DFT results

formula & space group & theory & formation enthalpy [eV per atom] \\
\hline
RhLiSe2 & R-3m & DFT (LDA) & -0.7 \\